Simulation summary

Within detailed balance with unit sticking on RPBE//rev-vdW-DF2, atomic Cl adsorbed on Mo(321) (remark: the same calculation in rev-vdW-DF2 missed its lab check on binding energies) is found to have a log10 of the desorption rate constant in s⁻¹ (200 °C) of -30.8, a log10 of the desorption rate constant in s⁻¹ (300 °C) of -22.9 and a log10 of the desorption rate constant in s⁻¹ (400 °C) of -17.4.
SiClI3 adsorbed on Si-terminated ZrSi2(021) (axes c < a < b) was studied in detailed balance with unit sticking on r²SCAN+rVV10//rev-vdW-DF2 (remark: the same calculation in rev-vdW-DF2 missed its lab check on binding energies; some starts fell apart, so it may be short-lived), where its log10 of the desorption rate constant in s⁻¹ (200 °C) equals 10.0, its log10 of the desorption rate constant in s⁻¹ (300 °C) equals 11.0 and its log10 of the desorption rate constant in s⁻¹ (400 °C) equals 11.7.
HCN on tetragonal WSi2(112) with Si termination was studied in detailed balance with unit sticking on RPBE//rev-vdW-DF2 (remark: the same calculation in rev-vdW-DF2 missed its lab check on binding energies; the surface itself rearranges), where its log10 of the desorption rate constant in s⁻¹ (200 °C) equals 9.3, its log10 of the desorption rate constant in s⁻¹ (300 °C) equals 10.8 and its log10 of the desorption rate constant in s⁻¹ (400 °C) equals 11.7.
Within detailed balance with unit sticking on optB88-vdW//rev-vdW-DF2, CH4 adspecies on the Si-terminated (011) surface of PtSi (cell axes b < a < c) (remark: the same calculation in rev-vdW-DF2 missed its lab check on binding energies) is found to have a log10 of the desorption rate constant in s⁻¹ (200 °C) of 11.1, a log10 of the desorption rate constant in s⁻¹ (300 °C) of 11.2 and a log10 of the desorption rate constant in s⁻¹ (400 °C) of 11.3.
AlBrI2 adsorbed on Al-terminated Al3Ti(110) was studied in detailed balance with unit sticking on r²SCAN+rVV10//rev-vdW-DF2 (remark: the same calculation in rev-vdW-DF2 missed its lab check on binding energies), where its log10 of the desorption rate constant in s⁻¹ (200 °C) equals -7.5, its log10 of the desorption rate constant in s⁻¹ (300 °C) equals -3.2 and its log10 of the desorption rate constant in s⁻¹ (400 °C) equals -0.2.
TiBr3 adsorbed on N/Ti-terminated TiN(100) was studied in detailed balance with unit sticking on optB88-vdW//rev-vdW-DF2 (remark: the same calculation in rev-vdW-DF2 missed its lab check on binding energies), where its log10 of the desorption rate constant in s⁻¹ (200 °C) equals -18.0, its log10 of the desorption rate constant in s⁻¹ (300 °C) equals -11.8 and its log10 of the desorption rate constant in s⁻¹ (400 °C) equals -7.4.
Ru(10-11) with adsorbed cyclo-C(CHCH3)CHCHCHCH was studied in detailed balance with unit sticking on RPBE//rev-vdW-DF2 (remark: the same calculation in rev-vdW-DF2 missed its lab check on binding energies), where its log10 of the desorption rate constant in s⁻¹ (200 °C) equals -1.5, its log10 of the desorption rate constant in s⁻¹ (300 °C) equals 2.1 and its log10 of the desorption rate constant in s⁻¹ (400 °C) equals 4.6.
Within detailed balance with unit sticking on optB88-vdW//rev-vdW-DF2, TiCl3* on Si-terminated TiSi(210) (cell axes b < c < a) (remark: the same calculation in rev-vdW-DF2 missed its lab check on binding energies) is found to have a log10 of the desorption rate constant in s⁻¹ (200 °C) of -14.8, a log10 of the desorption rate constant in s⁻¹ (300 °C) of -9.1 and a log10 of the desorption rate constant in s⁻¹ (400 °C) of -5.1.